Calculated properties

1. Ge3Sn2C3 (space group P3m1, No. 156), at 4 GPa: DFT-LDA calculated band gap 0.00 eV